DFT results

Within r2SCAN+rVV10, La2NIBr2 in C2/m is found to have a mean Bader basin volume (La) of 21.5 Å³, a mean Bader basin volume (N) of 19.0 Å³, a mean Bader basin volume (I) of 47.9 Å³ and a mean Bader basin volume (Br) of 34.6 Å³.
Within DFT (r2SCAN), Cs2CuAsO4 in P21/m is found to have a mean Bader basin volume (Cs) of 35.7 Å³, a mean Bader basin volume (Cu) of 20.1 Å³, a mean Bader basin volume (As) of 7.9 Å³ and a mean Bader basin volume (O) of 17.5 Å³.
C7H8N2O3 in Pnma was studied in r2SCAN+rVV10, where its mean Bader basin volume (C) equals 9.2 Å³, its mean Bader basin volume (H) equals 5.3 Å³, its mean Bader basin volume (O) equals 14.7 Å³ and its mean Bader basin volume (N) equals 11.6 Å³.
Within r2SCAN+U, RaMn2Cm2O7 in I4/mmm is found to have a mean Bader basin volume (Ra) of 23.0 Å³, a mean Bader basin volume (Mn) of 7.6 Å³, a mean Bader basin volume (Cm) of 17.2 Å³ and a mean Bader basin volume (O) of 12.3 Å³.
Within DFT (r2SCAN), Ni2In-type strontium dihydride is found to have a mean Bader basin volume (Sr) of 18.5 Å³ and a mean Bader basin volume (H) of 11.6 Å³.
Ca3Pd2Ag in Cmmm was studied in DFT (r2SCAN), where its mean Bader basin volume (Ca) equals 14.0 Å³, its mean Bader basin volume (Pd) equals 31.5 Å³ and its mean Bader basin volume (Ag) equals 30.7 Å³.
Ca3TeO6 in R-3 was studied in DFT (r2SCAN), where its mean Bader basin volume (Ca) equals 12.1 Å³, its mean Bader basin volume (Te) equals 8.5 Å³ and its mean Bader basin volume (O) equals 16.0 Å³.
Au5ZnIn in Cmcm was studied in DFT (r2SCAN), where its mean Bader basin volume (Au) equals 19.8 Å³, its mean Bader basin volume (Zn) equals 11.5 Å³ and its mean Bader basin volume (In) equals 16.4 Å³.
Within r2SCAN+rVV10, KZnScTe3 in Cmcm is found to have a mean Bader basin volume (K) of 22.1 Å³, a mean Bader basin volume (Zn) of 15.7 Å³, a mean Bader basin volume (Sc) of 11.9 Å³ and a mean Bader basin volume (Te) of 44.2 Å³.
Ba2PdP in P21/m was studied in r2SCAN+rVV10, where its mean Bader basin volume (Ba) equals 29.9 Å³, its mean Bader basin volume (Pd) equals 29.5 Å³ and its mean Bader basin volume (P) equals 30.2 Å³.
Nd2PdGa12 in P4/nbm was studied in DFT (r2SCAN), where its mean Bader basin volume (Nd) equals 21.1 Å³, its mean Bader basin volume (Pd) equals 19.5 Å³ and its mean Bader basin volume (Ga) equals 18.6 Å³.
Within r2SCAN+rVV10, Cs3RuCl6 in C2/m is found to have a mean Bader basin volume (Cs) of 39.0 Å³, a mean Bader basin volume (Ru) of 13.4 Å³ and a mean Bader basin volume (Cl) of 32.5 Å³.
Within DFT (r2SCAN), NaGdP2S6 in P-1 is found to have a mean Bader basin volume (Na) of 10.4 Å³, a mean Bader basin volume (Gd) of 16.8 Å³, a mean Bader basin volume (P) of 10.6 Å³ and a mean Bader basin volume (S) of 30.3 Å³.
Within DFT (r2SCAN), YCo2GeC in Cmcm is found to have a mean Bader basin volume (Y) of 13.6 Å³, a mean Bader basin volume (Co) of 12.5 Å³, a mean Bader basin volume (Ge) of 16.5 Å³ and a mean Bader basin volume (C) of 12.5 Å³.
NaTl2RhCl6 in Fm-3m was studied in r2SCAN+rVV10, where its mean Bader basin volume (Na) equals 8.2 Å³, its mean Bader basin volume (Tl) equals 31.0 Å³, its mean Bader basin volume (Rh) equals 12.8 Å³ and its mean Bader basin volume (Cl) equals 27.2 Å³.
VMoSe2S2 in P-6m2 was studied in r2SCAN+rVV10, where its mean Bader basin volume (V) equals 9.1 Å³, its mean Bader basin volume (Mo) equals 13.5 Å³, its mean Bader basin volume (Se) equals 23.3 Å³ and its mean Bader basin volume (S) equals 22.9 Å³.
Within DFT (r2SCAN), SrNiCuIn in R3m is found to have a mean Bader basin volume (Sr) of 21.7 Å³, a mean Bader basin volume (Ni) of 20.7 Å³, a mean Bader basin volume (Cu) of 20.4 Å³ and a mean Bader basin volume (In) of 26.9 Å³.
La2Rh3Sn5 in Cmc21 was studied in DFT (r2SCAN), where its mean Bader basin volume (La) equals 21.6 Å³, its mean Bader basin volume (Rh) equals 22.1 Å³ and its mean Bader basin volume (Sn) equals 22.7 Å³.
Within DFT (r2SCAN), Hf4InC3 in P63/mmc is found to have a mean Bader basin volume (Hf) of 12.6 Å³, a mean Bader basin volume (In) of 27.8 Å³ and a mean Bader basin volume (C) of 14.1 Å³.
Within r2SCAN+rVV10, Sr8Bi3AsI4 in R-3m is found to have a mean Bader basin volume (Sr) of 22.0 Å³, a mean Bader basin volume (Bi) of 58.8 Å³, a mean Bader basin volume (As) of 49.9 Å³ and a mean Bader basin volume (I) of 55.8 Å³.
C11H9F2N3O2 in P21 was studied in r2SCAN+rVV10, where its mean Bader basin volume (C) equals 9.4 Å³, its mean Bader basin volume (H) equals 6.0 Å³, its mean Bader basin volume (O) equals 16.8 Å³, its mean Bader basin volume (N) equals 12.2 Å³ and its mean Bader basin volume (F) equals 14.5 Å³.
Dy5NiPb3 in P63/mcm was studied in DFT (r2SCAN), where its mean Bader basin volume (Dy) equals 19.4 Å³, its mean Bader basin volume (Ni) equals 23.1 Å³ and its mean Bader basin volume (Pb) equals 40.0 Å³.
Within DFT (r2SCAN), BaCe2CoS5 in I4/mcm is found to have a mean Bader basin volume (Ba) of 26.1 Å³, a mean Bader basin volume (Ce) of 19.4 Å³, a mean Bader basin volume (Co) of 12.5 Å³ and a mean Bader basin volume (S) of 26.7 Å³.
Within DFT (r2SCAN), KCO2N5 in P21/c is found to have a mean Bader basin volume (K) of 20.9 Å³, a mean Bader basin volume (C) of 6.4 Å³, a mean Bader basin volume (O) of 16.7 Å³ and a mean Bader basin volume (N) of 12.9 Å³.